Computed values

Compound; Method; Work of separation [J/m²]; Shortest distance across [Å]; Interface dipole [eV]
CuGaO2(01-12) (R-3m)/MgAl2O4(100) (Fd-3m); r²SCAN+rVV10; 1.36; 1.88; -0.35